Computed values

PBEsol gives SrSc2NbO6 (space group R32) a lowest zone-center optical phonon frequency (negative if imaginary) of -242.7 cm-1.

PBE predicts that WNi (space group P4/mmm, no. 123) (-1.2% biaxial strain in the (001) plane) has a lowest zone-center optical phonon frequency (negative if imaginary) of 180.5 cm-1.

PET-OMAD-S (machine-learned potential) gives W3GeSi5 (space group Cm) a lowest zone-center optical phonon frequency (negative if imaginary) of 152.9 cm-1.

SCAN predicts that cubic perovskite MgTiO3 has a lowest zone-center optical phonon frequency (negative if imaginary) of -251.1 cm-1.

PBEsol predicts that RuCu (space group R-3m) has a lowest zone-center optical phonon frequency (negative if imaginary) of 136.3 cm-1.

PBEsol predicts that AcH2 (space group Fm-3m, no. 225) (-2.25% uniaxial strain along [111], other dimensions held) has a lowest zone-center optical phonon frequency (negative if imaginary) of 832.5 cm-1.

r²SCAN+rVV10 gives BAs (space group P6_3/mmc, no. 194) (+1% biaxial strain in the (0001) plane, other dimensions held) a lowest zone-center optical phonon frequency (negative if imaginary) of 27.59 cm-1.

LDA predicts that 1T-TiSe2 (space group P-3m1, no. 164) (-2.4% biaxial strain in the (0001) plane, other dimensions held) has a lowest zone-center optical phonon frequency (negative if imaginary) of 146.5 cm-1.

PBE+D3(BJ) predicts that PtTe2 (space group P-3m1) (-2% biaxial strain in the (10-10) plane) has a lowest zone-center optical phonon frequency (negative if imaginary) of 103.3 cm-1.

CHGNet 0.3.0 (machine-learned potential) predicts that a sheet of WTe2 (-1.6% uniaxial strain in its plane, at right angles to a shortest lattice vector) has a lowest zone-center optical phonon frequency (negative if imaginary) of 85.07 cm-1.

bond-order (force field) gives wurtzite ZnTe (-3% uniaxial strain along [0001]) a lowest zone-center optical phonon frequency (negative if imaginary) of 61.60 cm-1.

PET-OMat-S (machine-learned potential) gives TaWO4 (space group P-421m) (remark: doubtful: it relaxed to a cell whose proportions differ from the given one's by over 8%) a lowest zone-center optical phonon frequency (negative if imaginary) of 108.2 cm-1.

MACE-MPA-0 (machine-learned potential) predicts that hexagonal close-packed Mo has a lowest zone-center optical phonon frequency (negative if imaginary) of -64.87 cm-1.

PBEsol gives LuYO3 (space group P3m1, no. 156) (on the lattice of LaYO3) a lowest zone-center optical phonon frequency (negative if imaginary) of 79.67 cm-1.

PBE+D3 gives cinnabar HgTe a lowest zone-center optical phonon frequency (negative if imaginary) of 25.46 cm-1.

PET-MAD-S 1.6 (machine-learned potential) predicts that Ga2CS (space group P3m1) has a lowest zone-center optical phonon frequency (negative if imaginary) of 107.7 cm-1.